Mg(VO)₂(PO₄)₂·4H₂O in I4/m, tetragonal
functional: r2SCAN+U
electron band mass: 7.80 m0

AuAgCl₆ in C2/m, monoclinic
functional: r2SCAN+rVV10
electron band mass: 0.65 m0

Ga₃AsTe₃ in Pmn2₁, orthorhombic
functional: r2SCAN+rVV10
electron band mass: 0.23 m0

Np₃AgCs₂S₈ in P1, triclinic
functional: r2SCAN+rVV10
electron band mass: 4.50 m0

IrFeZnO₆ in P3̄1c, trigonal
functional: r2SCAN+U
electron band mass: 2.80 m0

PaAg₂Cs₂Se₄ in C2/m, monoclinic
functional: r2SCAN+rVV10
electron band mass: 4.80 m0

AlOsNbMg in F4̄3m, cubic
functional: r²SCAN
electron band mass: 0.34 m0

calcium gallate in Pbcm, orthorhombic
functional: r²SCAN
electron band mass: 0.33 m0